According to Boltzmann equation in r2SCAN+rVV10, GdOBr (P4/nmm) (remark: without scattering by spins) has a ratio of maximum to minimum directional lattice thermal conductivity at room temperature from the Boltzmann transport equation with the r2SCAN functional of 8.07, a smallest principal value of the lattice thermal conductivity tensor at room temperature from the Boltzmann transport equation with r²SCAN of 1.19 W m-1 K-1 and a direction-averaged lattice thermal conductivity κL at room temperature from dispersion-corrected r2SCAN of 6.8 W m-1 K-1. At the Boltzmann equation in r2SCAN level, KInSb3P (Pnma) (remark: without scattering by electrons) shows a ratio of maximum to minimum directional lattice thermal conductivity at room temperature from the Boltzmann transport equation with the r2SCAN functional of 5.37, a smallest principal value of the lattice thermal conductivity tensor at room temperature from the Boltzmann transport equation with r²SCAN of 0.54 W m-1 K-1 and a κl,avg (300 K, phonon BTE, r2SCAN) of 1.39 W m-1 K-1. According to Boltzmann equation in r2SCAN+rVV10, YIn11N12 (Pmc2_1) has a ratio of maximum to minimum directional lattice thermal conductivity at room temperature from the Boltzmann transport equation with the r2SCAN functional of 1.66, a smallest principal value of the lattice thermal conductivity tensor at room temperature from the Boltzmann transport equation with r²SCAN of 37.19 W m-1 K-1, a ⟨Γ/ω⟩ (phonon BTE, r2SCAN, 300 K) of 0.28 %, a κl,avg (300 K, phonon BTE, r2SCAN) of 50.44 W m-1 K-1 and a direction-averaged lattice thermal conductivity κL for 20 nm grains at room temperature from dispersion-corrected r2SCAN of 8.82 W m-1 K-1. According to Boltzmann equation in r2SCAN, Sc4Se5S (C2/m) (remark: without scattering by electrons) has a ratio of maximum to minimum directional lattice thermal conductivity at room temperature from the Boltzmann transport equation with the r2SCAN functional of 2.76, a smallest principal value of the lattice thermal conductivity tensor at room temperature from the Boltzmann transport equation with r²SCAN of 2.01 W m-1 K-1, a κl,avg (300 K, phonon BTE, r2SCAN) of 3.50 W m-1 K-1 and a direction-averaged κL (r2SCAN, 300 K, 50 nm grains) of 2.1 W m-1 K-1.